DFT results

HSE06+SOC predicts that holes in C3H5LiO2 (space group P21/c) (remark: The holes are so heavy that they may hop rather than move in bands, which the calculation assumes) has an absolute Seebeck coefficient S(T = 600 K) at doping level N = 1e+18 cm⁻³ of 894 μV/K, an absolute Seebeck coefficient S(T = 600 K) at doping level N = 1e+19 cm⁻³ of 696 μV/K, an absolute Seebeck coefficient S(T = 600 K) at doping level N = 1e+20 cm⁻³ of 498 μV/K and an absolute Seebeck coefficient S(T = 600 K) at doping level N = 1e+21 cm⁻³ of 299 μV/K. r²SCAN+U gives K2AuPuO6 (space group I4/mmm) an Au-site V$_{zz}$ of 2.87 ×10²¹ V/m² and an EFG asymmetry parameter η at the Au site of 0.03. r2SCAN meta-GGA predicts that iridium-193 Mössbauer spectra of PdInIrO$_6$ (space group P$\bar{3}$1c) has a QS(Ir) of 3.11 mm/s, an Ir-site V$_{zz}$ of 20.2 ×10²¹ V/m² and an EFG asymmetry parameter η at the Ir site of 0.00. r2SCAN meta-GGA predicts that Nb2Mn3Ir (space group P63/mmc) has an Ir-site V$_{zz}$ of -6.62 ×10²¹ V/m², an EFG asymmetry parameter η at the Ir site of 0.07, a magnitude of C$_Q$(Ir) of 131 MHz and a highest nuclear quadrupole resonance frequency of iridium of 65.4 MHz. r2SCAN meta-GGA gives YCu$_4$Co$_3$O$_{12}$ (space group Im$\bar{3}$) a mean local plus induced spin moment per Cu atom of 1.18 μ_B and a mean local plus induced spin moment per Co atom of 2.09 μ_B. r2SCAN meta-GGA gives SrPd(SeO3)2 (space group C2/c) an rms atomic displacement of strontium per Cartesian direction at 0 K of 0.044 Å, an rms atomic displacement of palladium per Cartesian direction at 0 K of 0.037 Å, an rms atomic displacement of selenium per Cartesian direction at 0 K of 0.041 Å and an rms atomic displacement of oxygen per Cartesian direction at 0 K of 0.064 Å. r2SCAN meta-GGA gives ordered BeGeAs$_{0.5}$P$_{1.5}$ (space group C2) an electron polaron effective mass of 0.42 mₑ and a h⁺ polaron eff. mass of 0.36 mₑ. r²SCAN+SOC gives FeZn$_5$ (space group Cmmm) a MAE density of 0.11 MJ/m³ and a magnetic anisotropy ΔE of 0.054 meV per magnetic atom. r2SCAN meta-GGA predicts that a cobalt contact on aluminum nitride (0001) has an interface energy E$_{int}$ of 2.64 J/m2. r²SCAN+SOC predicts that Sc$_5$CoRh$_4$ (space group P4/mmm) has a MAE density of -0.015 MJ/m³ and a magnetic anisotropy ΔE of -0.015 meV per magnetic atom. r²SCAN+SOC gives GaGeSe (space group R$\bar{3}$m) (remark: The undoped crystal's own electrons and holes change the coefficient by 10 μV/K or more up to 10¹⁸ per cm³ at 900 K, and the second set's often at heavier doping and lower temperature too. Those values hang on the gap, and on giving electrons and holes the same relaxation time. r2SCAN usually makes a gap too narrow. HSE06 gives these bands a gap of 0.98 eV) a carrier concentration n = p in the undoped material at 300 K of 1.2e+13 per cm³. HSE06+SOC predicts that mobile electrons in hibonite (CaAl$_{12}$O$_{19}$) has a highest power factor normalised by the relaxation time at 300 K of 2.7 ×10¹⁰ W/(m K² s), a highest power factor normalised by the relaxation time at 600 K of 7.2 ×10¹⁰ W/(m K² s) and a highest power factor normalised by the relaxation time at 900 K of 12 ×10¹⁰ W/(m K² s).